Simulation summary

According to r2SCAN, an O atom (bonded to 2 Ga and 1 Zn; 2.95 Å from the defect) at an O vacancy holding one H (charge +1; as H on metal; the missing O was bonded to 1 In, 1 Ga and 2 Zn; nearest metals Zn at 1.9 Å, Zn at 1.9 Å, In at 2.2 Å, Ga at 2.5 Å and Ga at 3.6 Å) in amorphous In-Ga-Zn oxide (In:Ga:Zn = 1:4:1) (remark: not checked against measurements; a learned potential made the glass; without the cell's charged background, about 0.2 eV higher per unit of positive charge; with the core hole its sign may differ) has an initial-state O 1s binding-energy shift (relative to its element's mean in the defect-free film) of 0.21 eV and an initial-state O 1s binding-energy shift (relative to the same atom without the defect) of 0.12 eV.
At the r2SCAN level, an O atom (bonded to 1 In and 3 Zn; 2.59 Å from the defect) at an O vacancy with one H 3.4 Å away (charge -1; as H on metal; the missing O was bonded to 3 In and 1 Zn; the metals nearest to the vacant site are In at 1.7 Å, Zn at 2.0 Å, Zn at 2.2 Å, Zn at 2.7 Å and Zn at 3.0 Å) in indium zinc oxide (amorphous, 1 In per 3 Zn) (remark: not checked against measurements; a learned potential made the glass; it may ionize in a larger cell; metals trap two of the electrons, and in HSE06 such forms are almost never as stable as charge +1; without the cell's charged background, about 0.2 eV higher per unit of positive charge; with the core hole its sign may differ) shows an initial-state O 1s binding-energy shift (relative to its element's mean in the defect-free film) of -0.12 eV and an initial-state O 1s binding-energy shift (relative to the same atom without the defect) of -0.26 eV.
At the r2SCAN level, an O atom (bonded to 1 In, 1 Ga and 2 Zn; 2.80 Å from the defect) at an O vacancy holding one H (charge -1; as H on metal; the missing O was bonded to 2 In, 1 Ga and 1 Zn; nearest metals In at 1.8 Å, In at 2.2 Å, Ga at 2.4 Å, Zn at 2.8 Å and Zn at 3.4 Å) in amorphous In-Ga-Zn oxide (In:Ga:Zn = 2:1:3) (remark: not checked against measurements; a learned potential made the glass; it may ionize in a larger cell; metals trap two of the electrons, and in HSE06 such forms are almost never as stable as charge +1; includes a lasting rearrangement of the glass; without the cell's charged background, about 0.2 eV higher per unit of positive charge; with the core hole its sign may differ) shows an initial-state O 1s binding-energy shift (relative to its element's mean in the defect-free film) of 0.47 eV and an initial-state O 1s binding-energy shift (relative to the same atom without the defect) of 0.06 eV.
According to r2SCAN, an O atom (bonded to 1 In and 3 Zn; 4.00 Å from the defect) at an O vacancy holding two H (charge 0; as two H on metals; the missing O was bonded to 1 In and 3 Zn; nearest metals Zn at 1.9 Å, Zn at 2.0 Å, In at 2.1 Å, Zn at 2.7 Å and Zn at 2.9 Å) in indium zinc oxide (amorphous, 1 In per 2 Zn) (remark: not checked against measurements; a learned potential made the glass; with the core hole its sign may differ) has an initial-state O 1s binding-energy shift (relative to its element's mean in the defect-free film) of -0.08 eV and an initial-state O 1s binding-energy shift (relative to the same atom without the defect) of -0.04 eV.
At the r2SCAN level, an O atom (bonded to 2 In and 2 Ga; to 2 In and 1 Ga without the defect; 2.61 Å from the defect) at interstitial H (charge -1; as H on metal; nearest metals In at 1.8 Å, Ga at 1.9 Å, Ga at 2.6 Å, In at 2.7 Å and Ga at 3.2 Å) in indium gallium oxide (amorphous, 1 In per 2 Ga) (remark: not checked against measurements; a learned potential made the glass; usually not the lowest form at this charge; without the cell's charged background, about 0.2 eV higher per unit of positive charge; with the core hole its sign may differ) shows an initial-state O 1s binding-energy shift (relative to its element's mean in the defect-free film) of 0.06 eV and an initial-state O 1s binding-energy shift (relative to the same atom without the defect) of -0.20 eV.
At the r2SCAN level, an O atom (bonded to 2 In and 1 Ga; 2.98 Å from the defect) at an O vacancy (charge 0; the missing O was bonded to 1 In, 1 Ga and 1 Zn; nearest metals Zn at 1.5 Å, Ga at 1.7 Å, In at 2.5 Å, In at 3.1 Å and Ga at 3.4 Å) in amorphous phase of In-Ga-Zn-O with 3:2:1 cation stoichiometry (remark: not checked against measurements; a learned potential made the glass; with the core hole its sign may differ) shows an initial-state O 1s binding-energy shift (relative to its element's mean in the defect-free film) of 0.27 eV and an initial-state O 1s binding-energy shift (relative to the same atom without the defect) of -0.08 eV.
According to r2SCAN, an O atom (bonded to 2 Ga and 1 Zn; 3.20 Å from the defect) at an O vacancy (charge +2; the missing O was bonded to 2 Ga and 1 Zn; nearest metals Zn at 2.6 Å, Zn at 3.0 Å, Ga at 3.1 Å, Ga at 3.2 Å and Ga at 3.6 Å) in gallium zinc oxide (amorphous, 2 Ga per 1 Zn) (remark: not checked against measurements; a learned potential made the glass; without the cell's charged background, about 0.2 eV higher per unit of positive charge; with the core hole its sign may differ) has an initial-state O 1s binding-energy shift (relative to its element's mean in the defect-free film) of 1.05 eV and an initial-state O 1s binding-energy shift (relative to the same atom without the defect) of 0.29 eV.
At the r2SCAN level, an O atom (bonded to 2 Ga and 1 Zn; 2.86 Å from the defect) at an O vacancy with one H 2.9 Å away (charge -1; as H on metal; the missing O was bonded to 3 Ga; the metals nearest to the vacant site are Ga at 1.6 Å, Ga at 1.6 Å, Ga at 2.1 Å, Ga at 3.4 Å and Ga at 3.4 Å) in gallium zinc oxide (amorphous, 5 Ga per 1 Zn) (remark: not checked against measurements; a learned potential made the glass; metals trap two of the electrons; without the cell's charged background, about 0.2 eV higher per unit of positive charge; with the core hole its sign may differ) shows an initial-state O 1s binding-energy shift (relative to its element's mean in the defect-free film) of -0.55 eV and an initial-state O 1s binding-energy shift (relative to the same atom without the defect) of -0.02 eV.
According to r2SCAN, an O atom (bonded to 1 Ga and 2 Zn; 3.12 Å from the defect) at an O vacancy (charge +2; the missing O was bonded to 1 Ga and 3 Zn; nearest metals Ga at 2.0 Å, Zn at 2.1 Å, Zn at 2.6 Å, Zn at 2.7 Å and Ga at 3.2 Å) in amorphous Ga-Zn oxide (Ga:Zn = 1:5) (remark: not checked against measurements; a learned potential made the glass; without the cell's charged background, about 0.2 eV higher per unit of positive charge; with the core hole its sign may differ) has an initial-state O 1s binding-energy shift (relative to its element's mean in the defect-free film) of 0.55 eV and an initial-state O 1s binding-energy shift (relative to the same atom without the defect) of 0.48 eV.
According to r2SCAN, an O atom (bonded to 1 In and 2 Ga; 1.75 Å from the defect) at an O vacancy (charge +2; the missing O was bonded to 3 Ga; nearest metals Ga at 1.6 Å, Ga at 2.4 Å, Ga at 3.1 Å, In at 3.3 Å and Ga at 3.6 Å) in indium gallium oxide (amorphous, 1 In per 5 Ga) (remark: not checked against measurements; a learned potential made the glass; includes a lasting rearrangement of the glass; without the cell's charged background, about 0.2 eV higher per unit of positive charge; with the core hole its sign may differ) has an initial-state O 1s binding-energy shift (relative to its element's mean in the defect-free film) of 0.17 eV and an initial-state O 1s binding-energy shift (relative to the same atom without the defect) of 0.50 eV.
According to r2SCAN, an O atom (bonded to 3 In and 1 Zn; 3.03 Å from the defect) at an O vacancy holding one H (charge +1; as H on metal; the missing O was bonded to 2 In and 2 Zn; nearest metals Zn at 1.9 Å, In at 2.2 Å, In at 2.4 Å, Zn at 2.7 Å and Zn at 3.6 Å) in indium zinc oxide (amorphous, 1 In per 5 Zn) (remark: not checked against measurements; a learned potential made the glass; without the cell's charged background, about 0.2 eV higher per unit of positive charge; with the core hole its sign may differ) has an initial-state O 1s binding-energy shift (relative to its element's mean in the defect-free film) of 0.44 eV and an initial-state O 1s binding-energy shift (relative to the same atom without the defect) of 0.12 eV.
According to r2SCAN, an O atom (bonded to 1 In, 1 Ga and 2 Zn; 3.71 Å from the defect) at an O vacancy (charge 0; the missing O was bonded to 3 In and 1 Zn; nearest metals Zn at 1.7 Å, In at 2.0 Å, In at 2.2 Å, In at 2.8 Å and Zn at 3.0 Å) in amorphous phase of In-Ga-Zn-O with 5:1:3 cation stoichiometry (remark: not checked against measurements; a learned potential made the glass; it may ionize in a larger cell; with the core hole its sign may differ) has an initial-state O 1s binding-energy shift (relative to its element's mean in the defect-free film) of 0.25 eV and an initial-state O 1s binding-energy shift (relative to the same atom without the defect) of -0.08 eV.
According to r2SCAN, an O atom (bonded to 3 Ga; 3.17 Å from the defect) at an O vacancy holding one H (charge -1; as H on metal; the missing O was bonded to 3 Ga; nearest metals Ga at 1.5 Å, Ga at 1.8 Å, Ga at 2.2 Å, Ga at 3.3 Å and Ga at 3.4 Å) in Ga₂O₃ (amorphous) (remark: not checked against measurements; a learned potential made the glass; metals trap two of the electrons; without the cell's charged background, about 0.2 eV higher per unit of positive charge; with the core hole its sign may differ) has an initial-state O 1s binding-energy shift (relative to its element's mean in the defect-free film) of 0.28 eV and an initial-state O 1s binding-energy shift (relative to the same atom without the defect) of 0.03 eV.
According to r2SCAN, an O atom (bonded to 1 In, 1 Ga and 2 Zn; 2.39 Å from the defect) at an O vacancy with one H 2.4 Å away (charge -1; as H on metal; the missing O was bonded to 2 In, 1 Ga and 1 Zn; the metals nearest to the vacant site are In at 1.7 Å, Ga at 1.9 Å, Zn at 2.3 Å, In at 2.6 Å and Zn at 3.4 Å) in amorphous phase of In-Ga-Zn-O with 1:3:6 cation stoichiometry (remark: not checked against measurements; a learned potential made the glass; it may ionize in a larger cell; metals trap two of the electrons, and in HSE06 such forms are almost never as stable as charge +1; without the cell's charged background, about 0.2 eV higher per unit of positive charge; with the core hole its sign may differ) has an initial-state O 1s binding-energy shift (relative to its element's mean in the defect-free film) of -0.23 eV and an initial-state O 1s binding-energy shift (relative to the same atom without the defect) of 0.33 eV.
At the r2SCAN level, an O atom (bonded to 3 In; 3.08 Å from the defect) at an O vacancy with one H 3.7 Å away (charge -1; as H on metal; the missing O was bonded to 4 In; the metals nearest to the vacant site are Ga at 1.7 Å, In at 1.7 Å, In at 1.8 Å, In at 3.2 Å and Zn at 3.6 Å) in amorphous In-Ga-Zn oxide (In:Ga:Zn = 4:1:1) (remark: not checked against measurements; a learned potential made the glass; it may ionize in a larger cell; metals trap two of the electrons, and in HSE06 such forms are almost never as stable as charge +1; without the cell's charged background, about 0.2 eV higher per unit of positive charge; with the core hole its sign may differ) shows an initial-state O 1s binding-energy shift (relative to its element's mean in the defect-free film) of 0.29 eV and an initial-state O 1s binding-energy shift (relative to the same atom without the defect) of 0.06 eV.
At the r2SCAN level, an O atom (bonded to 3 Ga; 2.21 Å from the defect) at interstitial H (charge -1; as a hydroxyl; nearest metals In at 2.7 Å, In at 2.9 Å, Ga at 3.1 Å, Ga at 3.2 Å and In at 3.2 Å) in amorphous phase of In-Ga-Zn-O with 1:2:1 cation stoichiometry (remark: not checked against measurements; a learned potential made the glass; metals trap two of the electrons, and in HSE06 such forms are almost never as stable as charge +1; includes a lasting rearrangement of the glass; without the cell's charged background, about 0.2 eV higher per unit of positive charge; with the core hole its sign may differ) shows an initial-state O 1s binding-energy shift (relative to its element's mean in the defect-free film) of 0.42 eV and an initial-state O 1s binding-energy shift (relative to the same atom without the defect) of -0.41 eV.